* Zr surface vacancy on CuAl2-structured Zr2Si(101) with mixed Si–Zr termination, ideal cut, lowest-energy termination: RPBE (remark: not checked against measurements; its lowest form is Si vacancy plus Zr vacancy plus Si adatom; uses lower magnetic states in which it wasn't relaxed; this ideal face wouldn't be stable in equilibrium) ΔEf^eff vs. stoichiometric bulk at 300 °C 0.50 eV
* HfCl4 on clean Si(100)-p(2×2) with buckled dimers, coverage 0.85 per nm², reacted: split into HfCl2 (on Si) and 2 × Cl (on Si), 2 Hf-Cl bonds opened: HSE06-D3//r²SCAN+rVV10 (remark: the same calculation in r2SCAN+rVV10 missed its lab check; other products may be lower) adsorption energy with surface reaction, referenced to the gas-phase molecule (exothermic negative) -2.68 eV
* ZnEt2 adsorbed on hydroxylated anatase TiO2(001), with 4.7 terminal OH per nm², coverage 0.78 per nm², intact: r²SCAN+rVV10 (remark: the real surface's reconstruction is left out) E_def,surf 0.07 eV, ΔE_def of the adsorbate 0.07 eV, interaction energy between the deformed adsorbate and the deformed surface -0.87 eV, nonlocal dispersion contribution to the adsorption energy -0.34 eV
* polar orthorhombic (Pca21) Hf0.5Zr0.5O2 with Ce on 12.5% of the cation sites, (111) film at -2% biaxial strain, one quasi-random Hf14Zr14Ce4O64 cell, single domain, axis 1 the long one and 3 along the polarization as counted from fluorite: r²SCAN+rVV10 (remark: not checked against measurements) piezoelectric tensor component e33 -2.04 C m⁻², piezoelectric tensor component e31 -1.11 C m⁻², piezoelectric tensor component e32 -1.65 C m⁻², piezoelectric tensor component e15 -0.06 C m⁻², piezoelectric tensor component e24 0.78 C m⁻²
* a bilayer of H-WSTe (S-W-Te from the bottom) on MoSe2 sliding from AbA BaB to AbA CbC stacking, sites lettered from the bottom, anions in capitals, strained to a common lattice: r²SCAN+rVV10 (remark: not checked against measurements) AbA BaB interlayer binding energy 21.64 meV Å⁻², barrier to interlayer sliding (initial stacking AbA BaB) 19.66 meV per unit cell, areal energy barrier for lateral sliding out of the AbA BaB stacking order 2.052 meV Å⁻², sliding energy barrier from AbA CbC stacking 8.54 meV per unit cell, maximum interlayer shear stress τ_max (from AbA BaB stacking) 466 MPa
* gas-phase fragmentation of CHF=CH into CHFC and atomic hydrogen, parent molecule: 2-fluorovinyl radical: CCSD(T)//ωB97X-D3(BJ) (remark: not checked against measurements) 0 K bond dissociation energy 4.00 eV
* gas-phase dissociative electron attachment e⁻ + GeMe2(NH2)2 → GeMe(NH2)2 + CH3⁻: B2GP-PLYP-D3(BJ)//ωB97X-D3(BJ) (remark: not checked against measurements) thermochemical threshold at 0 K 3.34 eV
* bixbyite In2O3 [Ia-3], interstitial O next to interstitial O, charge +1, spin 1/2, about C1 symmetry, nucleus: In with 6 O at 2.08 to 2.23 Å, 3.13 Å from the atom with the most spin: PBEsol on HSE06 geometries (remark: the isotropic part lacks core polarization) Fermi contact hyperfine parameter a of ¹¹⁵In -24.2 MHz, ¹¹⁵In dipolar hyperfine coupling T (A∥ = A_iso + 2T) 1.90 MHz